{"compound": "Fe₂Rh₅Pd", "space_group": "I4/mmm", "method": "DFT (r2SCAN)", "elastic shear modulus [GPa]": 117, "Young's modulus of elasticity [GPa]": 302, "Poisson's ratio": 0.29, "ρ [g/cc]": 11.2, "bulk modulus B [GPa]": 236, "universal anisotropic index": 0.69}
{"compound": "FeRh₄ZnAl₂", "space_group": "P4/mmm", "method": "DFT (r2SCAN)", "elastic shear modulus [GPa]": 110, "Young's modulus of elasticity [GPa]": 282, "Poisson's ratio": 0.28, "ρ [g/cc]": 9.20, "bulk modulus B [GPa]": 213, "universal anisotropic index": 0.08}
{"compound": "CoRh₂Al₃", "space_group": "P4/mmm", "method": "DFT (r2SCAN)", "elastic shear modulus [GPa]": 122, "Young's modulus of elasticity [GPa]": 304, "Poisson's ratio": 0.25, "ρ [g/cc]": 7.58, "bulk modulus B [GPa]": 205, "universal anisotropic index": 0.06}
{"compound": "WO3", "space_group": "P21/c", "method": "DFT (r2SCAN)", "elastic shear modulus [GPa]": 48.3, "Young's modulus of elasticity [GPa]": 108, "Poisson's ratio": 0.12, "ρ [g/cc]": 7.25, "bulk modulus B [GPa]": 39.3, "universal anisotropic index": 0.98, "experiment": "WO3 (triclinic, P-1): density 7.27 g/cm³ (calculated from X-ray cell, X-ray powder diffraction)"}
{"compound": "Hf₂CuAs₄", "space_group": "P4̄m2", "method": "DFT (r2SCAN)", "elastic shear modulus [GPa]": 59.3, "Young's modulus of elasticity [GPa]": 152, "Poisson's ratio": 0.28, "ρ [g/cc]": 9.37, "bulk modulus B [GPa]": 113, "universal anisotropic index": 0.38}
{"compound": "Ag₄ZnAl₃", "space_group": "I4/mmm", "method": "DFT (r2SCAN)", "elastic shear modulus [GPa]": 25.7, "Young's modulus of elasticity [GPa]": 71.1, "Poisson's ratio": 0.38, "ρ [g/cc]": 7.43, "bulk modulus B [GPa]": 100, "universal anisotropic index": 0.31}
{"compound": "Sc₂RuGa₃", "space_group": "R3̄m", "method": "DFT (r2SCAN)", "elastic shear modulus [GPa]": 72.0, "Young's modulus of elasticity [GPa]": 181, "Poisson's ratio": 0.26, "ρ [g/cc]": 6.66, "bulk modulus B [GPa]": 125, "universal anisotropic index": 0.37}
{"compound": "Y₂RhAgGa₄", "space_group": "Amm2", "method": "DFT (r2SCAN)", "elastic shear modulus [GPa]": 53.0, "Young's modulus of elasticity [GPa]": 136, "Poisson's ratio": 0.28, "ρ [g/cc]": 7.46, "bulk modulus B [GPa]": 102, "universal anisotropic index": 0.51}